Task: estimate the r2SCAN+rVV10 result for Sc2PTe2 (space group R-3m, rhombohedral).
Answer: optical reflectivity R at 450 nm 33 %, optical reflectivity R at 550 nm 28 %, optical reflectivity R at 633 nm 32 % and optical reflectivity R at 650 nm 35 %

Task: estimate the r2SCAN+rVV10 result for La8PSe4S3 (space group R-3m, rhombohedral).
Answer: average Bader volume per La atom 23.0 Å^3, average Bader volume per P atom 31.1 Å^3, average Bader volume per Se atom 33.0 Å^3 and average Bader volume per S atom 28.2 Å^3

Task: estimate the r2SCAN meta-GGA result for ordered Hf0.7Zr0.3 (space group Immm, orthorhombic).
Answer: Fermi-level density of states 1.05 per eV per atom

Task: estimate the r2SCAN meta-GGA result for Pd8Cu2Ga (space group C2/m).
Answer: interband part of Im ε(ω) at a photon energy of 0.5 eV 85, interband part of Im ε(ω) at a photon energy of 0.75 eV 64, interband part of Im ε(ω) at a photon energy of 1 eV 51, interband part of Im ε(ω) at a photon energy of 1.25 eV 39, interband part of Im ε(ω) at a photon energy of 1.5 eV 30 and interband part of Im ε(ω) at a photon energy of 2 eV 19

Q: What does r2SCAN meta-GGA give for Zr6CuBi2 (space group P-62m, hexagonal)?
A: The elastic modulus c11 is 194 GPa, the elastic modulus c12 is 79.6 GPa, the elastic modulus c13 is 72.3 GPa, the elastic modulus c33 is 159 GPa and the elastic modulus c44 is 70.3 GPa.

Task: estimate the r2SCAN+rVV10 result for PrSbTe (space group P4/nmm).
Answer: Fermi-level density of states 0.18 per eV per atom

Task: estimate the r2SCAN meta-GGA result for Mg5Rh2Au (space group Pbam, orthorhombic).
Answer: average Bader volume per Mg atom 6.0 Å^3, average Bader volume per Rh atom 35.0 Å^3 and average Bader volume per Au atom 33.3 Å^3

Task: estimate the r2SCAN+U result for VSbO2 (space group C2/m, monoclinic).
Answer: Fermi-level density of states 0.28 per eV per atom

Task: estimate the r2SCAN meta-GGA result for La2Pd4AgGe3 (space group P-4m2, tetragonal).
Answer: nearest-neighbour bond length d(Pd–Ge) 2.44 Å, nearest-neighbour bond length d(Pd–Ag) 2.62 Å and nearest-neighbour bond length d(La–Pd) 3.30 Å

Q: What does r2SCAN meta-GGA give for Sc2CoGa8 (space group P4/mmm, tetragonal)?
A: The interband part of Im ε(ω) at a photon energy of 3 eV is 19 and the interband part of Im ε(ω) at a photon energy of 5 eV is 8.9.

Q: What does r2SCAN meta-GGA give for NbCo (space group Cmcm)?
A: The abs. cross section per particle volume (small sphere in water, 400–700 nm) is 8.5 μm²/μm³ and the abs. cross section per particle volume (small sphere in water, 700–1350 nm) is 3.2 μm²/μm³.

Task: estimate the r2SCAN+U+rVV10 result for Rb3Ag2VBr9 (space group P-3m1, trigonal).
Answer: nearest-neighbour bond length d(V–Br) 2.55 Å, nearest-neighbour bond length d(Ag–Br) 2.66 Å and nearest-neighbour bond length d(Rb–Br) 3.73 Å